Calculated properties

hydrogenated amorphous silicon carbonitride (SiCN:H) with 39% H (modelled as Si36N22C28H54), reaction Si-CH3 + HF → Si-F + CH4 of one molecule with one Si-CH3 bond, at one 1.85 Å bond picked for a low product, with the attacked Si bonded to 2 N and 2 C, and the leaving C to 3 H and 1 Si at angles of 108°, 110° and 114° to the bond, at the transition state by r2SCAN+rVV10 (remark: the glass is a bond-switching model; the highest of 2 saddles) -> imaginary wavenumber ν̃‡ with the spectator glass atoms fixed 218 cm⁻¹, separation between the Si under attack and the departing C 2.14 Å, distance from the molecule-derived F to the attacked Si site 2.67 Å, distance d(F–H) between the molecule's F and the H being transferred 1.56 Å, interatomic distance between the departing C and the migrating H 1.19 Å
Si₄₀C₄₄H₆₀ model of a-SiC:H at 42 at% H, reaction Si-C + H2 → Si-H + H-C of one molecule with one Si-C bond, at one 1.88 Å bond picked as typical, with the attacked Si bonded to 1 H and 3 C, and the leaving C to 2 H and 2 Si at angles of 108°, 111° and 112° to the bond, at the transition state by r2SCAN+rVV10 (remark: the glass is a bond-switching model; other bonds change too) -> imaginary wavenumber ν̃‡ with the spectator glass atoms fixed 901 cm⁻¹, separation between the Si under attack and the departing C 2.28 Å, distance of the molecule's attacking hydrogen atom from the attacked silicon atom 1.67 Å, interatomic distance between the reacting molecule's attacking H and the migrating H 1.20 Å, interatomic distance between the departing C and the migrating H 1.28 Å
OSG network (SiCOH) of composition Si₂₇C₁₈O₄₅H₅₄ with 1.5 silicon atoms per CH3 group, reaction Si-CH3 + CH3OH → Si-OCH3 + CH4 of one molecule with one Si-CH3 bond, saddle-point configuration for a single 1.83 Å bond chosen for a low saddle-point energy, nearest neighbours 3 O and 1 C for the attacked Si, 3 H and 1 Si for the leaving C, angles to the bond at the latter 111°, 111° and 111° by r2SCAN+rVV10 (remark: the glass is a bond-switching model) -> imaginary wavenumber ν̃‡ with the spectator glass atoms fixed 1088 cm⁻¹, separation between the Si under attack and the departing C 2.20 Å, distance from the molecule-derived O to the attacked Si site 1.78 Å, distance d(O–H) between the molecule's O and the H being transferred 1.14 Å, interatomic distance between the departing C and the migrating H 1.45 Å
non-crystalline SiCN hydrogenated to 21 at.% H (cell formula Si₄₆N₃₂C₂₆H₂₈), reaction Si-C + H2O → Si-OH + H-C of one molecule with one Si-C bond, at one 1.92 Å bond picked as typical, with the attacked Si bonded to 1 H, 1 N and 2 C, and the leaving C to 4 Si at angles of 97°, 111° and 119° to the bond, at the transition state by r2SCAN+rVV10 (remark: the glass is a bond-switching model) -> imaginary wavenumber ν̃‡ with the spectator glass atoms fixed 1305 cm⁻¹, separation between the Si under attack and the departing C 2.35 Å, distance from the molecule-derived O to the attacked Si site 1.78 Å, distance d(O–H) between the molecule's O and the H being transferred 1.23 Å, interatomic distance between the departing C and the migrating H 1.43 Å